Computed values

litharge (PbO), biaxially strained by -1.5% in the (110) plane; r²SCAN+rVV10 (remark: without LO-TO splitting); ω_max(Γ) 444 1/cm
PtSnSeS2 (space group C2/m), -0.75% biaxial strain in the (010) plane; r²SCAN+rVV10 (remark: without LO-TO splitting); ω_max(Γ) 381 1/cm
Co2LiSn (space group Fm-3m); DFT (PBEsol) (remark: without LO-TO splitting); ω_max(Γ) 438 1/cm
rhombohedral CdZn3SeTe3 (space group R3m), pressurized to 8 GPa; DFT (PBEsol) (remark: without LO-TO splitting); ω_max(Γ) 257 1/cm
hexagonal SrIn5 (space group P6/mmm), under +3.38% shear between [11-20] and [0001]; PET-MAD-S 1.6 (machine-learned potential) (remark: without LO-TO splitting); ω_max(Γ) 134 1/cm
tetragonal NiAu3 (space group P4/mmm); EAM (force field) (remark: without LO-TO splitting); ω_max(Γ) 194 1/cm
rhombohedral In7P5As2 (space group R3m); SevenNet-l3i5+D3(BJ) (machine-learned potential) (remark: without LO-TO splitting); ω_max(Γ) 343 1/cm
rhombohedral CsRb2BiF6 (space group R3), biaxially strained by +1% in the (0001) plane; DFT (r2SCAN) (remark: without LO-TO splitting); ω_max(Γ) 425 1/cm
trigonal SrLaAg2Sn2 (space group P-3m1); DFT (PBEsol) (remark: without LO-TO splitting); ω_max(Γ) 162 1/cm
HBr phase III, pressurized to 1.5 GPa; HSE06+D3 (remark: without LO-TO splitting); ω_max(Γ) 2371 1/cm
K2LaTlI6 (space group R3), on the lattice of K2YTlI6; DFT (PBEsol) (remark: without LO-TO splitting); ω_max(Γ) 134 1/cm
trigonal PbSWO6 (space group P3); hybrid DFT (HSE06) (remark: without LO-TO splitting); ω_max(Γ) 1032 1/cm
tetragonal Cu3In (space group I4/mmm), same cell size and shape as Cu3Al; hybrid DFT (HSE06) (remark: without LO-TO splitting); ω_max(Γ) 263 1/cm
monoclinic AgCuGa2Te3S (space group Cm), biaxially strained by +3% in the (001) plane; DFT (r2SCAN) (remark: without LO-TO splitting); ω_max(Γ) 288 1/cm
tetragonal BaPtZnGa2 (space group I-4m2); PET-MAD-S 1.6 (machine-learned potential) (remark: without LO-TO splitting); ω_max(Γ) 197 1/cm
tetragonal CsRb2KS2 (space group P-4m2), uniaxially strained by +3.6% along [100], zero transverse strain; DFT (r2SCAN) (remark: without LO-TO splitting); ω_max(Γ) 172 1/cm